DFT results

Formula & Symmetry & Method & Result \\
\hline
AlIrTa2O8 & P-421m & HSE06 hybrid DFT & atomic volume 10.7 A^3/atom \\
Zn$_6$Ti$_{13}$O$_{32}$ & R3 & r²SCANh & calculated VBM–CBM gap 4.47 eV \\